{"compound": "free-standing (010) slab of antipolar orthorhombic (Pbca) HfO₂ with 2 cation layers", "system": "indices based on a 10.0 × 5.2 × 5.0 Å unit cell, bare surfaces", "method": "r2SCAN+rVV10", "remark": "not checked against measurements", "energy of the crystal that it was cut from relative to the bulk monoclinic (P21/c) phase [meV per cation]": 24.0}
{"compound": "amorphous indium gallium zinc oxide with an atomic ratio of In:Ga:Zn = 3:1:2", "system": "O atom (bonded to 2 In, 1 Ga and 1 Zn at 1.96 to 2.26 Å), non-defective cell, melt-quench realization 6", "method": "LAK on r2SCAN geometries", "remark": "such values missed their lab check; a learned potential made the glass", "quadrupole coupling C_Q of ¹⁷O [MHz]": -2.02}
{"compound": "amorphous Si2N2O", "system": "reaction Si-N + H2 → Si-H + H-N of one molecule with one Si-N bond, at one 1.73 Å bond picked as typical, with the attacked Si bonded to 1 O and 3 N, and the leaving N to 3 Si at angles of 86° and 119° to the bond", "method": "r2SCAN+rVV10", "remark": "a learned potential made the glass; the attacked bond doesn't fully break", "zero-point correction to the reaction energy (from the free gas and the empty glass) [eV]": 0.33}
{"compound": "W-doped SnO₂ (P42/mnm, 4.17% of Sn sites substituted, 1.1×10²¹ cm⁻³)", "system": "non-SOC calculation, ordered array of neutral impurities, host at its undoped r2SCAN lattice constants", "method": "HSE06 on r2SCAN geometries", "remark": "not checked against measurements; dopant states pin the Fermi level, so the carrier count is an estimate", "band velocity relative to the undoped band's (corrected for the array's band folding, conduction band, at the level that 0.5 electrons per dopant would reach)": 0.98, "spectral weight kept by the unfolded band (conduction band, at the level that 0.5 electrons per dopant would reach) [%]": 97, "share of the band on W (conduction band, at the level that 0.5 electrons per dopant would reach) [%]": 0.5, "share of the band on the replaced atom before doping (conduction band, at the level that 0.5 electrons per dopant would reach) [%]": 2.4}
{"compound": "amorphous SiO2 with 4.1 OH per nm²", "system": "band of the Si-O stretch of OH bonded to Si (mixed with the motion of the slab's own bonds; 4 modes per cell) at the reacting site before the step O-H* + Hf(NEtMe)4 → O-Hf(NEtMe)3* + HNEtMe, 1.5 nm² cell", "method": "r2SCAN+rVV10", "remark": "such values missed their lab check in r2SCAN+rVV10; one small patch, and a learned potential made the glass", "harmonic wavenumber of the band's lowest mode [cm-1]": 917, "harmonic wavenumber of the band's highest mode [cm-1]": 998, "harmonic wavenumber (as seen by a field normal to the surface) [cm-1]": 992, "harmonic wavenumber (as seen by a field parallel to the surface) [cm-1]": 952}
{"compound": "substitutional Sb at a site 1.5 Å below the W(100) surface", "method": "RPBE on rescaled rev-vdW-DF2 geometries", "remark": "the same calculation in rev-vdW-DF2 missed its lab check on pure metals", "substitution energy (Sb taken from gaseous SbH3 minus 3/2 H2, W returned to solid W) [eV]": 0.86, "segregation energy (from the like site 4.6 Å deep, negative if this site is favored) [eV]": -0.73}
{"compound": "an interstitial O2 molecule in amorphous In-Ga-Zn oxide (In:Ga:Zn = 2:1:3)", "system": "at a site beside a void where it rests at charge 0 as a triplet O2 molecule, with O bonded to Zn at 2.29 Å, and O bonded to In at 2.55 Å", "method": "DFT-r2SCAN", "remark": "a learned potential made the glass; not checked against measurements, and a related check on crystals missed; one site in one model", "transition level below conduction band (0/-1) [eV]": 0.80}
{"compound": "polar orthorhombic (Pca21) ZrO₂ with Ba on 3.12% of the cation sites and compensating vacancies on 1.56% of the O sites", "system": "(111) thin film under +3% biaxial strain, one quasirandom Zr₃₁BaO₆₃ supercell", "method": "DFT (LDA)", "remark": "not checked against measurements", "theoretical band gap (counting any defect levels) [eV]": 3.69}